TM run on (10-10)-oriented Mg3Ir2CuIn3 surface (P-62m), slab thickness = 19.8 Å (remark: doubtful) finished: DOS within ~0.2 eV of E_F = 0.415 states/eV per atom